{"formula": "Pb3Sn2SSe4", "sg": "I4/mmm", "xc": "PBEsol", "shear modulus (Hill average) [GPa]": 28.12, "Young's modulus (Hill average) [GPa]": 72.20, "elastic constant C11 [GPa]": 91.71, "elastic constant C12 [GPa]": 62.74, "elastic constant C13 [GPa]": 12.53, "elastic constant C33 [GPa]": 141.8}
{"formula": "Zr5Pt3", "sg": "P63/mcm", "case": "Mo substituting for Zr (8-fold site), 1 in 20", "xc": "MS-PBEl", "remark": "doubtful: it includes the strain energy of another functional's geometry", "substitution energy [eV]": 0.46}